Calculated properties

orthorhombic YNiO$_3$ perovskite by PBEsol -> atomic volume 10.3 Å3/atom